transition-state theory on RPBE with r²SCAN+rVV10's prefactor gives Nb/Ru(0001) (single adatom) (remark: the same calculation in r2SCAN+rVV10 missed its lab check on barriers) an adatom hop rate per path along the easy diffusion direction at 25 °C of 22000 s⁻¹, an adatom hop rate per path along the easy diffusion direction at 100 °C of 920000 s⁻¹, an adatom hop rate per path along the easy diffusion direction at 250 °C of 6.6e+07 s⁻¹ and an adatom hop rate per path along the easy diffusion direction at 400 °C of 7e+08 s⁻¹.

transition-state theory on r²SCAN+rVV10 predicts that a single Cu adatom on Mo(110) with Pt in a quarter of its top layer (remark: not checked against measurements; the added element's arrangement is assumed) has an adatom hop rate per path along the easy diffusion direction at 25 °C of 220000 s⁻¹, an adatom hop rate per path along the easy diffusion direction at 100 °C of 5.9e+06 s⁻¹, an adatom hop rate per path along the easy diffusion direction at 250 °C of 2.5e+08 s⁻¹ and an adatom hop rate per path along the easy diffusion direction at 400 °C of 2e+09 s⁻¹.

transition-state theory on r²SCAN+rVV10 predicts that a single Hf adatom on Cu(100) (remark: this method missed its lab check on barriers) has an adatom hop rate per path along the easy diffusion direction at 25 °C of 570 s⁻¹, an adatom hop rate per path along the easy diffusion direction at 100 °C of 46000 s⁻¹, an adatom hop rate per path along the easy diffusion direction at 250 °C of 7e+06 s⁻¹ and an adatom hop rate per path along the easy diffusion direction at 400 °C of 1.1e+08 s⁻¹.

transition-state theory on r²SCAN+rVV10 predicts that Ni/Ta(110) (single adatom) (remark: this method missed its lab check on barriers) has an adatom hop rate per path along the easy diffusion direction at 25 °C of 7900 s⁻¹, an adatom hop rate per path along the easy diffusion direction at 100 °C of 370000 s⁻¹, an adatom hop rate per path along the easy diffusion direction at 250 °C of 3.1e+07 s⁻¹ and an adatom hop rate per path along the easy diffusion direction at 400 °C of 3.5e+08 s⁻¹.

transition-state theory on PBEsol with r²SCAN+rVV10's prefactor predicts that Ag/W(110) (single adatom) (remark: the same calculation in r2SCAN+rVV10 missed its lab check on barriers) has an adatom hop rate per path along the easy diffusion direction at 25 °C of 9.4e+07 s⁻¹, an adatom hop rate per path along the easy diffusion direction at 100 °C of 5.2e+08 s⁻¹, an adatom hop rate per path along the easy diffusion direction at 250 °C of 3.7e+09 s⁻¹ and an adatom hop rate per path along the easy diffusion direction at 400 °C of 1.1e+10 s⁻¹.